Calculated properties

Within PBEsol, of the electrons alone, at long wavelengths, tetragonal LiYO2 (I4_1/amd) is found to have a refractive index of 1.959 and a birefringence of 0.015. Within r2SCAN, of the electrons alone, at long wavelengths, the cesium sodium actinium oxide CsNaAc2O4 (P6_3/mmc) is found to have a refractive index of 1.903 and a birefringence of 0.126. MoMn2P12 (C2/c) was studied in r2SCAN, of the electrons alone, at long wavelengths, where its refractive index equals 4.429 and its birefringence equals 0.107. In3Sn4P3S4 (P1) was studied in r2SCAN, of the electrons alone, at long wavelengths, where its refractive index equals 3.439 and its birefringence equals 0.136. Within r2SCAN, of the electrons alone, the copper gold selenide CuAuSe4 (P2_1/m) is found to have a refractive index of 4.014 and a birefringence of 0.906. Within r2SCAN, of the electrons alone, at long wavelengths, Na3Lu2(PO4)3 (C2/c) is found to have a refractive index of 1.605 and a birefringence of 0.026. Within r2SCAN, of the electrons alone, at long wavelengths, Nd2TiO3S2 (Immm) is found to have a refractive index of 2.806 and a birefringence of 0.479. the gold rhodium sulfide AuRhS2 (C2/m) was studied in r2SCAN, of the electrons alone, at long wavelengths, where its refractive index equals 4.286 and its birefringence equals 0.444. Within r2SCAN, of the electrons alone, at long wavelengths, RbNaSiO3 (P2_1) is found to have a refractive index of 1.575 and a birefringence of 0.026. the beryllium indium selenide BeIn2Se4 (I-42m) was studied in r2SCAN, of the electrons alone, at long wavelengths, where its refractive index equals 2.587 and its birefringence equals 0.025. the thallium calcium oxide Tl2CaO4 (Cmcm) was studied in r2SCAN, of the electrons alone, at long wavelengths, where its refractive index equals 2.454 and its birefringence equals 0.042. LiAuAs2I8 (C2) was studied in r2SCAN, of the electrons alone, at long wavelengths, where its refractive index equals 2.358 and its birefringence equals 0.336.